Computed values

According to rev-vdW-DF2, the band of the rock of CH3 bonded to N (mixed with the antisymmetric N-C stretch of CH3 bonded to N; the 3rd highest in wavenumber of 3 such; 6 modes per cell) at the reacting site after the step S-H* + Hf(NMe2)4 → S-Hf(NMe2)3* + HNMe2 on fully passivated Ge(100)-2×1 with one SH on each dimer atom along one side of the row and one H on each along the other (simulation cell of 1.3 nm²) (remark: the product may have lower forms) has a harmonic freq. (intensity-weighted avg.) of 1051 1/cm.

According to r2SCAN+rVV10, the band of the Hf-O stretch of OH bonded to Hf (mixed with the bend of OH bonded to Hf; the 2nd highest in wavenumber of 3 such; one mode per cell) at the reacting site after the step O-HfCl(OH)2* + H2O → O-Hf(OH)3* + HCl (earlier: HfCl4 binds at O-H and loses Cl as HCl, then H2O replaces the grafted group's Cl with OH, releasing HCl (twice)) on low-cristobalite SiO2(101) (single-silanol coverage: 4.9 nm⁻²) (simulation cell of 1.6 nm²) (remark: such values missed their lab check in r2SCAN+rVV10; the product may have lower forms) has an ω_harm of 617 1/cm.